At the r2SCAN shifted to the HSE06 gap level, Ca2O4Ti (Pnma) shows a refractive index n (λ → ∞) of 1.82, an electronic dielectric constant of 3.30, an index of refraction n for 589 nm light of 1.85, a long-wavelength Δn of 0.055, an optical anisotropy Δn (589 nm) of 0.058 and a constringence of 39. According to r²SCAN, FeGa5 (I4/mcm) has a dNN(Fe–Ga) of 2.39 angstrom. At the r²SCAN level, TbRh2B2C (I4/mmm) shows a bulk modulus B0 of 215 GPa. According to r²SCAN, CaLaPd5Sn2 (P4/mmm) has an average Ca Bader charge of 1.47 e, an average La Bader charge of 1.52 e, an average Pd Bader charge of -0.61 e and an average Sn Bader charge of 0.04 e. According to r²SCAN, InNb2Rh3 (P4/mmm) has an ε″ (interband, 3 eV) of 18 and an ε″ (interband, 5 eV) of 13. According to r²SCAN, Rh8Zn (I4/mmm) has a ΔEf of 0.0 eV per atom. At the r²SCAN level, AgZnF6 (R-3) shows an effective mass of electrons in the (001) plane of 4.1 m₀ and a me*[001] of 2.4 m₀. According to r2SCAN+rVV10, C7H4F2O2 (P21/c) has a ΔEf of -0.6 eV per atom. At the r²SCAN level, Al6Au12Sr (R-3m) shows a ΔEf of -0.4 eV per atom. According to r2SCAN+rVV10, 237Np Mössbauer spectroscopy of Ac2K2NpS6 (C2/m) has an isomeric shift of Np referred to NpAl2 of -3 mm/s. At the r²SCAN level, half-Heusler NbRhSn shows an average Bader volume of Nb of 15.7 Å^3, an average Bader volume of Rh of 21.5 Å^3 and an average Bader volume of Sn of 21.4 Å^3. According to r2SCAN+rVV10, MgH2P2O6·4H2O (P-1) has a number of electrons in occupied 1s states per H atom of 0.4, a normalized first moment of the occupied H 1s projected density of states about the VBM of -6.98 eV, a number of electrons in occupied 3p states per P atom of 1.5, a normalized first moment of the occupied P 3p projected density of states about the VBM of -5.36 eV, a number of electrons in occupied 2p states per O atom of 5.1 and a normalized first moment of the occupied O 2p projected density of states about the VBM of -3.31 eV. At the r2SCAN+rVV10 level, platinum(II) bromide (PtBr2) (R-3m) shows a valence-band separation Ev1 − Ev2 of 0.00 eV. According to r²SCAN, the 119Sn Mössbauer spectrum of Ni2InSn (Pmmn) has an isomer shift at Sn nuclei (CaSnO3 or SnO2 standard) of 1.89 mm/s, an electric quadrupole splitting at the tin nucleus of -0.90 mm/s, a zz component of the Sn electric-field-gradient tensor in its principal axis system of 10.8 ×10²¹ V/m² and a η of the EFG at Sn of 0.25. According to r2SCAN+rVV10, AsTe6Ti2 (C2/m) has an average Bader volume of Ti of 10.9 Å^3, an average Bader volume of As of 19.4 Å^3 and an average Bader volume of Te of 36.2 Å^3. At the r2SCAN+rVV10 shifted to the HSE06 gap level, AsCd3ClI2 (Pm) shows a refractive index at 589 nm for light polarized along a of 2.49, a refractive index at 589 nm for light polarized along b of 2.59 and a refractive index at 589 nm normal to the ab plane of 2.68. At the r2SCAN+rVV10 level, LiMnNaTe2 (P3m1) shows a magnitude of CQ(Li) of 0.067 MHz, a highest Li NQR frequency of 0.033 MHz, a zz component of the Mn electric-field-gradient tensor in its principal axis system of -2.24 ×10²¹ V/m², a η of the EFG at Mn of 0.17, a magnitude of CQ(Mn) of 17.8 MHz and a highest Mn NQR frequency of 5.33 MHz. According to r²SCAN, As2O8SnSr (P-3) has an energy above the ground-state hull of 56 meV/atom, a crystal binding energy relative to isolated atoms of 4.66 eV per atom, a crystal density of 4.85 g/cm3 and a formation enthalpy with spin-orbit coupling of -1.859 eV per atom. At the r2SCAN+rVV10 level, Ag2PSe4Te (P1) shows an average Bader volume of Ag of 21.3 Å^3, an average Bader volume of P of 20.2 Å^3, an average Bader volume of Te of 27.8 Å^3 and an average Bader volume of Se of 27.0 Å^3. At the r²SCAN level, Au6InZn2 (C2/m) shows a N(EF) of 0.27 per eV per atom. At the r²SCAN level, Ga3Na3O8Pt (R-3m) shows a ΔEf of -1.8 eV per atom. According to r²SCAN, FeLa3S7Si (P63) has an average spin moment per Fe atom including induced moments of 2.94 μ_B. At the r²SCAN level, Cr2IrRh5 (Amm2) shows a volume of 14 Å^3/atom. According to r²SCAN, N3Sc2Sn3Zr4 (C2/c) has a DOS at the Fermi level (SOC included) of 0.41 per eV per atom. According to r²SCAN, Au4CaLaZn2 (P4/mmm) has an average Bader volume of Ca of 12.1 Å^3, an average Bader volume of La of 19.9 Å^3, an average Bader volume of Au of 25.6 Å^3 and an average Bader volume of Zn of 16.4 Å^3. According to r²SCAN, CsH3Se2O8 (P21/c) has an average Cs Bader charge of 0.94 e, an average H Bader charge of 0.66 e, an average Se Bader charge of 2.94 e and an average O Bader charge of -1.10 e. According to r2SCAN+rVV10, zirconium disulfide (ZrS2) (R-3m) has a B/G of 1.87, a speed of longitudinal sound waves of 4.11 km/s, a shear wave velocity of 2.30 km/s, an average speed of sound of 2.56 km/s, a Debye temperature of 266 K and a minimal lattice thermal conductivity (k_min) of 0.59 W/mK. At the r²SCAN level, Ga3MgNi4Y2 (P-4m2) shows a ΔEf of -0.5 eV per atom. According to r²SCAN, BaO8S2Zn (P-3) has an energy above the ground-state hull of 9 meV/atom, a crystal binding energy relative to isolated atoms of 4.68 eV per atom and a crystal density of 4.10 g/cm3. According to r²SCAN, B14La4Ni (P4/mnc) has a number of electrons in occupied 2p states per B atom of 2.4 and a DOS-weighted average of E − EF over occupied B 2p states of -4.18 eV. At the r²SCAN level, Hf2Pd4ScSi4 (Immm) shows a G-modulus of 84.9 GPa, a modulus of elasticity of 218 GPa, a Poisson's ratio of 0.28, a crystal density of 8.83 g/cm3, a bulk modulus under hydrostatic loading of 168 GPa and a universal anisotropy of 0.07. According to r2SCAN+rVV10, C21H21OP (R3) has a bulk modulus B0 of 12 GPa.